Calculated properties

Calculations on TaPt intermetallic (space group P4/nmm) with PET-OMat-S (machine-learned potential) yield a lowest zone-center optical phonon frequency (negative if imaginary) of 102.8 cm⁻¹.

Calculations on Sn4HgPbS2Te4 (space group Cm) with N12 yield a volume per atom of 31.0 Å³/atom.

Calculations on ScCuSn intermetallic (space group P6_3mc) (fixed ScPtSn cell) with GGA-PBEsol yield an out-of-plane (c-axis) ρλ product of 87.82 10⁻¹⁶ Ω m².

Calculations on CaC2-type BaO2 (-0.75% axial strain in the [110] direction) with HSE yield a cell parameter a of 3.794 Å, a density of 5.687 g/cm³, a mean nearest-neighbor separation of 1.879 Å, a minimum distance from O to its nearest neighbors of 1.469 Å, a largest O–ligand distance in the first coordination shell of 1.469 Å and an average lateral strain of 0.205 %. When unstrained BaO2 (I4/mmm) is measured, a = 3.807, c = 6.83 Å. When unstrained BaO2 (tetragonal, I4/mmm) is measured, the density is 5.43 g/cm³.

Calculations on nickel platinum arsenide (NiPtAs4) (space group P2_1/c) with r²SCAN yield an average distance from Pt to its 6 nearest neighbors of 2.498 Å and an average distance from Ni to its 6 nearest neighbors of 2.410 Å.

Calculations on RhZnAl4 intermetallic (space group I4_1/amd) with HISS yield a near-Fermi-level density of states (DOS, window half-width ≈ 0.4 eV) of 0.308 states/eV per atom.

With LDA, we obtain for W3Co intermetallic (space group Pm-3n) a net magnetization of 0.23 μ_B/atom.

With WC, we obtain for calcium scandium oxide (Ca2Sc2O5) (space group C2/m) a volume per atom of 12.7 Å³/atom.